{"formula": "Al5ScN6", "sg": "P31m", "case": "neutral Al-site vacancy (V_Al) (site 2 of 2), cell size N_atoms = 36", "xc": "HSE06", "avg. 1NN radial relaxation around the defect (+ outward, − inward) [angstrom]": 0.130, "largest atomic shift in the host crystal [angstrom]": 0.201}
{"formula": "ZnCd3Se2Te2", "sg": "Amm2", "case": "neutral Zn-site vacancy (V_Zn), cell size N_atoms = 32", "xc": "r²SCAN", "avg. 1NN radial relaxation around the defect (+ outward, − inward) [angstrom]": -0.027, "largest atomic shift in the host crystal [angstrom]": 0.212}
{"formula": "Al2GaInP4", "sg": "P-4m2", "case": "neutral Al-site vacancy (V_Al) (site 2 of 3), cell size N_atoms = 32", "xc": "r²SCAN", "avg. 1NN radial relaxation around the defect (+ outward, − inward) [angstrom]": -0.684, "largest atomic shift in the host crystal [angstrom]": 2.437}
{"formula": "CdZnSe2", "sg": "I-42d", "case": "neutral Cd-on-Zn antisite, 32-atom cell", "xc": "HSE06", "avg. 1NN radial relaxation around the defect (+ outward, − inward) [angstrom]": 0.146, "largest atomic shift in the host crystal [angstrom]": 0.148}
{"formula": "Ga2In2PAs3", "sg": "Fmm2", "case": "neutral Ga-site vacancy (V_Ga), cell size N_atoms = 32", "xc": "r²SCAN", "avg. 1NN radial relaxation around the defect (+ outward, − inward) [angstrom]": -0.172, "largest atomic shift in the host crystal [angstrom]": 0.238}
{"formula": "GaNi2GeO6", "sg": "R3", "case": "neutral O-site vacancy (V_O) (site 1 of 2), cell size N_atoms = 40", "xc": "r²SCAN", "avg. 1NN radial relaxation around the defect (+ outward, − inward) [angstrom]": 0.031, "largest atomic shift in the host crystal [angstrom]": 0.184}
{"formula": "Pb5SSe2Te2", "sg": "Immm", "case": "neutral Se on the Pb site (Se_Pb) (next to 2 S and 4 Te), cell size N_atoms = 30", "xc": "HSE06", "remark": "doubtful: a reported test of magnetic order or of stability may not show what is said of it", "avg. 1NN radial relaxation around the defect (+ outward, − inward) [angstrom]": -0.104, "largest atomic shift in the host crystal [angstrom]": 0.405}
{"formula": "NbTi4ZrN6", "sg": "P3m1", "case": "neutral Zr on the Nb site (Zr_Nb), cell size N_atoms = 48", "xc": "r²SCAN", "avg. 1NN radial relaxation around the defect (+ outward, − inward) [angstrom]": 0.020}
{"formula": "Cr3Mo4", "sg": "P6/mmm", "case": "neutral Mo-site vacancy (V_Mo) (14-fold site), cell size N_atoms = 28", "xc": "r²SCAN", "avg. 1NN radial relaxation around the defect (+ outward, − inward) [angstrom]": -0.047, "largest atomic shift in the host crystal [angstrom]": 0.331}
{"formula": "AuCaBa2", "sg": "P4/mmm", "case": "neutral Au-site vacancy (V_Au), cell size N_atoms = 32", "xc": "r²SCAN", "avg. 1NN radial relaxation around the defect (+ outward, − inward) [angstrom]": 0.058, "largest atomic shift in the host crystal [angstrom]": 0.058}
{"formula": "Sc4Si3", "sg": "I-43d", "case": "neutral Si-site vacancy (V_Si), cell size N_atoms = 28", "xc": "r²SCAN", "avg. 1NN radial relaxation around the defect (+ outward, − inward) [angstrom]": 0.052, "largest atomic shift in the host crystal [angstrom]": 0.130}
{"formula": "Hg3Cd2STe4", "sg": "Cm", "case": "neutral Hg-site vacancy (V_Hg) (site 1 of 3), cell size N_atoms = 30", "xc": "r²SCAN", "avg. 1NN radial relaxation around the defect (+ outward, − inward) [angstrom]": -0.281, "largest atomic shift in the host crystal [angstrom]": 0.298}
{"formula": "ordered Hf0.75Ti0.25N", "sg": "C2/m", "case": "neutral N-site vacancy (V_N) (site 4 of 5), cell size N_atoms = 48", "xc": "r²SCAN", "avg. 1NN radial relaxation around the defect (+ outward, − inward) [angstrom]": -0.008, "largest atomic shift in the host crystal [angstrom]": 0.060}
{"formula": "TiHfTaSe6", "sg": "P1", "case": "neutral Ta vacancy, 36-atom cell", "xc": "r²SCAN+D3(BJ)", "avg. 1NN radial relaxation around the defect (+ outward, − inward) [angstrom]": 0.030, "largest atomic shift in the host crystal [angstrom]": 0.185}
{"formula": "BiGa5Sr5", "sg": "P-6m2", "case": "neutral Bi on the Ga site (Bi_Ga) (12-fold site), cell size N_atoms = 33", "xc": "r²SCAN", "avg. 1NN radial relaxation around the defect (+ outward, − inward) [angstrom]": 0.129, "largest atomic shift in the host crystal [angstrom]": 0.281}
{"formula": "InGa3Al3N7", "sg": "R3m", "case": "neutral N vacancy (site 4 of 7), 42-atom cell", "xc": "r²SCAN", "avg. 1NN radial relaxation around the defect (+ outward, − inward) [angstrom]": 0.049, "largest atomic shift in the host crystal [angstrom]": 0.141}